Simulation summary

* ZnAgCuGeS4 (I-4, #82): MS-B86bl E_form -0.3 eV atom⁻¹
* Cu2LaSiAs (I4mm, #107): DFT-r2SCAN E_form -0.7 eV atom⁻¹
* CaMgIn2 (Fm-3m): MS0 atomic volume 25 Å³/atom
* Ca-Zn-Al-Ga compound Ca2Zn4AlGa3 (C222, #21): PET-OMAD-S (machine-learned potential) Voigt–Reuss–Hill shear modulus 34.52 GPa, polycrystalline Young's modulus (Hill) 87.06 GPa, highest Γ-point phonon frequency of the simulation cell 265.1 1/cm, E_mix (ref. CaZn2Al2 and CaZn2Ga2, both I4/mmm) -1.418 meV per atom, Poisson's ratio (Voigt–Reuss–Hill average) 0.261, isotropic aggregate V_P 4.524 km/s
* V-Au compound V8Au (I4/mmm, #139): DFT-r2SCAN cell length a 8.923 Å, unit-cell parameter c 3.086 Å, volumetric mass density 8.170 g cm⁻³, nearest-neighbor distance averaged over all atoms 2.538 Å, min. V–1NN distance 2.452 Å, largest V–ligand distance in the first coordination shell 3.114 Å
* SrPb2Se3 (strontium lead selenide) (P-3m1, #164): DFT-PBEsol (remark: doubtful) mean high-frequency relative permittivity 11.13, mean phonon thermal conductivity κ_ph at a temperature of 300 K 1.292 W m-1 K-1, phonon thermal conductivity perpendicular to the c-axis at 300 K 1.277 W m-1 K-1, lattice contribution to the c-axis thermal conductivity at 300 K 1.322 W m-1 K-1, lattice thermal conductivity (κ_xx + κ_yy + κ_zz)/3 at 300 K with one isotope per element 1.296 W m-1 K-1, long-wavelength index of refraction (isotropic average) 3.336
* Zn2BeSTeSe (C2, #5): DFT-r2SCAN static ε_r 10
* KRhTe2 (potassium rhodium telluride) (R-3m, #166): DFT-PBEsol atomic volume 27 Å³/atom